{"compound": "gallium nitride", "system": "Ti substituting for Ga (TiGa), charge 0, spin 1/2, about Cs symmetry, nucleus: N with 3 Ga at 1.93 to 1.96 Å and 1 Ti at 1.99 Å, 1.99 Å from the atom with the most spin", "method": "r2SCAN on HSE06 geometries", "¹⁴N quadrupole coupling constant e²qQ/h [MHz]": -1.73, "net spin within the atom's Voronoi cell [electrons]": 0.003}
{"compound": "bixbyite indium oxide", "system": "N substituting for O (NO), charge 0, spin 1/2, about C1 symmetry, nucleus: N with 4 In at 2.13 to 2.48 Å, part of the defect and with the most spin", "method": "r2SCAN on HSE06 geometries", "¹⁴N quadrupole coupling constant e²qQ/h [MHz]": 5.14, "net spin within the atom's Voronoi cell [electrons]": 0.809}
{"compound": "aluminum nitride", "system": "N-site vacancy (VN), charge 0, spin 1/2, about Cs symmetry, nucleus: N with 4 Al at 1.88 to 1.90 Å, 3.59 Å from the atom with the most spin, mean of 2 alike", "method": "r2SCAN on HSE06 geometries", "¹⁴N quadrupole coupling constant e²qQ/h [MHz]": 0.20, "net spin within the atom's Voronoi cell [electrons]": 0.024}
{"compound": "β-Si3N4", "space_group": "P63/m", "system": "B on Si's site next to B on Si's site, charge -1, spin 1/2, about Cs symmetry, nucleus: N with 2 B at 1.71 to 1.73 Å and 1 Si at 1.81 Å, with the most spin", "method": "r2SCAN on HSE06 geometries", "¹⁴N quadrupole coupling constant e²qQ/h [MHz]": 3.20, "net spin within the atom's Voronoi cell [electrons]": 0.793}
{"compound": "sinoite (disilicon dinitride oxide)", "system": "vacancy–H defect pair (V_Si–H_i), charge -2, spin 1/2, about C1 symmetry, nucleus: N with 2 Si at 1.62 to 1.63 Å, 3.09 Å from the atom with the most spin", "method": "r2SCAN on HSE06 geometries", "¹⁴N quadrupole coupling constant e²qQ/h [MHz]": -1.13, "net spin within the atom's Voronoi cell [electrons]": 0.059}
{"compound": "silicon", "system": "N interstitial (N_i), charge 0, spin 1/2, about Cs symmetry, nucleus: N with 3 Si at 1.73 to 1.78 Å, part of the defect, 1.73 Å from the atom with the most spin", "method": "HSE", "¹⁴N quadrupole coupling constant e²qQ/h [MHz]": -2.50, "nuclear quadrupole coupling asymmetry η": 0.75, "net spin within the atom's Voronoi cell [electrons]": 0.022, "PAW-sphere s spin population of the atom [electrons]": 0.002, "p-orbital spin population in the atom's PAW sphere [electrons]": 0.010}
{"compound": "zinc oxide", "system": "N–vacancy defect pair (NO–VO), charge 0, spin 1/2, about Cs symmetry, nucleus: N with 4 Zn at 1.87 to 1.96 Å, part of the defect, 4.55 Å from the atom with the most spin", "method": "r2SCAN on HSE06 geometries", "remark": "this charge is never the stable one", "¹⁴N quadrupole coupling constant e²qQ/h [MHz]": 0.99, "net spin within the atom's Voronoi cell [electrons]": 0.077}
{"compound": "hexagonal boron nitride", "system": "vacancy–H defect pair (V_B–H_i), at the measured lattice, charge 0, spin 1, about C2v symmetry, nucleus: N with 3 B at 1.44 to 1.45 Å, 2.36 Å from the atom with the most spin, mean of 2 alike, the higher in isotropic coupling's size of 2 such", "method": "PBEsol on HSE06 geometries", "remark": "the sign means little, as η is near 1", "¹⁴N quadrupole coupling constant e²qQ/h [MHz]": 0.37}
{"compound": "IGZO", "space_group": "P2/m, no. 10", "system": "N–vacancy defect pair (NO–VZn), Ga and Zn ordered in rows, charge -2, spin 1/2, on the O site with 2 Ga and 2 Zn at a mean 2.03 Å, about Cs symmetry, nucleus: N with 2 Ga at 1.90 Å and 1 Zn at 1.95 Å, part of the defect and with the most spin", "method": "r2SCAN on HSE06 geometries", "¹⁴N quadrupole coupling constant e²qQ/h [MHz]": 4.04, "net spin within the atom's Voronoi cell [electrons]": 0.895}
{"compound": "ferroelectric orthorhombic hafnium oxide", "system": "N substituting for O (NO), charge +2, spin 1/2, on the O site with 3 Hf at a mean 2.10 Å, about C1 symmetry, nucleus: N with 1 O at 1.39 Å and 2 Hf at 2.10 to 2.20 Å, part of the defect and with the most spin", "method": "r2SCAN on HSE06 geometries", "remark": "the electron may be partly the host's own", "¹⁴N quadrupole coupling constant e²qQ/h [MHz]": -7.10, "net spin within the atom's Voronoi cell [electrons]": 0.744}
{"compound": "α-quartz SiO2", "space_group": "P3221", "system": "Ge on Si's site next to N on O's site, charge +1, spin 1, about C1 symmetry, nucleus: N with 1 Si at 1.81 Å and 1 Ge at 1.90 Å, part of the defect and with the most spin", "method": "r2SCAN on HSE06 geometries", "¹⁴N quadrupole coupling constant e²qQ/h [MHz]": -3.87, "net spin within the atom's Voronoi cell [electrons]": 1.748}